Within WC, a neutral Y vacancy defect (Vac<sub>Y</sub>) (site 2 of 2) in Y<sub>3</sub>LaP<sub>4</sub> [I4/mmm] (32-atom supercell) is found to have an electronic DOS in a window of about ±0.4 eV centered on the Fermi energy of 0.341 states/eV per atom.

GaAl<sub>3</sub>As<sub>4</sub> [Pm-3m] was studied in DFT (PBE), where its electronic DOS in a window of about ±0.4 eV centered on the Fermi energy equals 0.422 states/eV per atom.

Within DFT (PBE), PbSn<sub>3</sub>PdFe [C2] is found to have an electronic DOS in a window of about ±0.4 eV centered on the Fermi energy of 0.631 states/eV per atom, a degree of spin polarisation around E<sub>F</sub> of -29.76 % and a maximum atom-resolved spin moment of 1.867 μ_B.

Within TPSS, W2B [I4/mcm] is found to have an electronic DOS in a window of about ±0.4 eV centered on the Fermi energy of 0.545 states/eV per atom.

Within DFT (r2SCAN), Zr2BC2 [Fmmm] is found to have an electronic DOS in a window of about ±0.4 eV centered on the Fermi energy of 0.312 states/eV per atom.

Bi at the Te position (Bi<sub>Te</sub>) (next to 1 Ti and 2 V) in a sheet of VTiTe<sub>4</sub> (1/24 substitution) was studied in DFT (PBEsol), where its electronic DOS in a window of about ±0.4 eV centered on the Fermi energy equals 0.665 states/eV per atom, its degree of spin polarisation around E<sub>F</sub> equals 22.90 %, its total spin magnetic moment of the cell equals 7.794 μ_B and its maximum atom-resolved spin moment equals 1.228 μ_B.

Within DFT (PBEsol), a neutral Yb vacancy defect (Vac<sub>Yb</sub>) in YbSi [Cmcm] (32-atom supercell) is found to have an electronic DOS in a window of about ±0.4 eV centered on the Fermi energy of 0.372 states/eV per atom.

Within DFT (PBEsol), InAg<sub>3</sub>Au [R3m] ((0001) biaxial strain, ε<sub>∥</sub> = +1.5%) is found to have an electronic DOS in a window of about ±0.4 eV centered on the Fermi energy of 0.316 states/eV per atom.

CoNiTe2 [P-3m1] was studied in DFT (PBE), where its electronic DOS in a window of about ±0.4 eV centered on the Fermi energy equals 0.815 states/eV per atom.

TaNbN2 [Pmm2] was studied in DFT (LDA), where its electronic DOS in a window of about ±0.4 eV centered on the Fermi energy equals 0.099 states/eV per atom.

P substituting for S (next to 3 Nb) in NbWS2Se2 [P3m1] (1 in 8) was studied in GFN1-xTB (tight binding) (remark: doubtful: it relaxed to a cell whose proportions differ from the given one's by over 8%), where its electronic DOS in a window of about ±0.4 eV centered on the Fermi energy equals 0.386 states/eV per atom.

Within DFT (r2SCAN), alpha-Zr(11-20) [P6<sub>3</sub>/mmc] (thickness t = 9.6 Å) is found to have an electronic DOS in a window of about ±0.4 eV centered on the Fermi energy of 1.167 states/eV per atom.

Within DFT (PBE), a neutral Se vacancy defect (Vac<sub>Se</sub>) (next to 3 Cu and 1 Zn) in ZnCuSe<sub>2</sub> [R3m] (28-atom supercell) is found to have an electronic DOS in a window of about ±0.4 eV centered on the Fermi energy of 0.424 states/eV per atom.

NaCl-type HfC was studied in DFT (r2SCAN), where its electronic DOS in a window of about ±0.4 eV centered on the Fermi energy equals 0.125 states/eV per atom.

N at the C position (N<sub>C</sub>) in Zr<sub>2</sub>CS MAX phase (1/8 substitution) was studied in DFT (r2SCAN), where its electronic DOS in a window of about ±0.4 eV centered on the Fermi energy equals 0.241 states/eV per atom.

Within rev-vdW-DF2, Nb at the W position (Nb<sub>W</sub>) in WHfN<sub>2</sub> [P-6m2] (with 25% niobium) is found to have an electronic DOS in a window of about ±0.4 eV centered on the Fermi energy of 0.175 states/eV per atom.

Within DFT (r2SCAN), I at the Se position (I<sub>Se</sub>) (site 4 of 8) in MoW<sub>2</sub>NbSe<sub>8</sub> [P3m1] (1/24 substitution) is found to have an electronic DOS in a window of about ±0.4 eV centered on the Fermi energy of 0.263 states/eV per atom.

Within AM05, Nb<sub>3</sub>Ta<sub>3</sub>C<sub>2</sub>N<sub>4</sub> [Cm] is found to have an electronic DOS in a window of about ±0.4 eV centered on the Fermi energy of 0.335 states/eV per atom.

WTi4C5 [R-3m] was studied in DFT (LDA), where its electronic DOS in a window of about ±0.4 eV centered on the Fermi energy equals 0.264 states/eV per atom.

A neutral Se-on-S antisite (next to 3 V) in VWS₂Se₂ [P3m1, #156] (24-atom cell) was studied in PBE+D3(BJ), where its electronic DOS in a window of about ±0.4 eV centered on the Fermi energy equals 0.292 states/eV per atom, its degree of spin polarisation around E<sub>F</sub> equals -17.75 %, its total spin magnetic moment of the cell equals 3.246 μ_B and its maximum atom-resolved spin moment equals 0.675 μ_B.

Within DFT (r2SCAN), a neutral Nb-on-In antisite (Nb<sub>In</sub>) in InNbScC [P6<sub>3</sub>mc] (32-atom supercell) is found to have an electronic DOS in a window of about ±0.4 eV centered on the Fermi energy of 0.472 states/eV per atom.

A 2D sheet of NbTaSe<sub>2</sub>Te<sub>2</sub> was studied in DFT (PBE), where its electronic DOS in a window of about ±0.4 eV centered on the Fermi energy equals 0.707 states/eV per atom.

Within DFT (PBE), Sb at the Si position (Sb<sub>Si</sub>) (site 1 of 3) in NbSiC<sub>2</sub> [P3m1] (1/9 substitution) is found to have an electronic DOS in a window of about ±0.4 eV centered on the Fermi energy of 0.368 states/eV per atom.

Within DFT (PBEsol), a neutral S vacancy defect (Vac<sub>S</sub>) (4-fold site) in Fe<sub>2</sub>KS<sub>3</sub> [Cmcm] (24-atom supercell) (remark: doubtful) is found to have an electronic DOS in a window of about ±0.4 eV centered on the Fermi energy of 0.518 states/eV per atom, a degree of spin polarisation around E<sub>F</sub> of 4.58 %, a total spin magnetic moment of the cell of 3.881 μ_B and a maximum atom-resolved spin moment of 1.950 μ_B.

Within PBE+D3(BJ), a neutral S-on-Ta antisite (S<sub>Ta</sub>) in TaMoS<sub>2</sub>Se<sub>2</sub> [P3m1] (24-atom supercell) is found to have an electronic DOS in a window of about ±0.4 eV centered on the Fermi energy of 0.155 states/eV per atom.

A neutral Ta vacancy in TaW6Mo [P2/m] (32-atom cell) was studied in DFT (PBE), where its electronic DOS in a window of about ±0.4 eV centered on the Fermi energy equals 0.500 states/eV per atom.

Within LAK, O at the N position (O<sub>N</sub>) (next to 2 Mo and 4 Ta) in MoTaN<sub>2</sub> [Pmm2] (with 12.5% oxygen) is found to have an electronic DOS in a window of about ±0.4 eV centered on the Fermi energy of 0.387 states/eV per atom.

Within TPSS, YB2C2 [P4/mbm] is found to have an electronic DOS in a window of about ±0.4 eV centered on the Fermi energy of 0.173 states/eV per atom.

Within optB88-vdW, Ti<sub>2</sub>ZrN<sub>3</sub> [P-3m1] is found to have an electronic DOS in a window of about ±0.4 eV centered on the Fermi energy of 0.384 states/eV per atom.

Within DFT (r2SCAN), P at the B position (P<sub>B</sub>) in NbTiB<sub>4</sub> [P6/mmm] (1/16 substitution) is found to have an electronic DOS in a window of about ±0.4 eV centered on the Fermi energy of 0.299 states/eV per atom.

A neutral Si vacancy (site 1 of 2) in Pd2Si [P31m] (27-atom cell) was studied in DFT (r2SCAN), where its electronic DOS in a window of about ±0.4 eV centered on the Fermi energy equals 0.312 states/eV per atom.

Within RPBE, Hf at the Ti position (Hf<sub>Ti</sub>) in TiAs [P6<sub>3</sub>/mmc] (1/16 substitution) is found to have an electronic DOS in a window of about ±0.4 eV centered on the Fermi energy of 0.542 states/eV per atom.